First-principles data

| crystal | space group | method | mean atomic volume [Å^3/atom] |
|---|---|---|---|
| AgH4MoNO4 | I-4 | rVV10 | 13 |
| Cd4HgSTe4 | R3m | r2SCAN+SOC | 33 |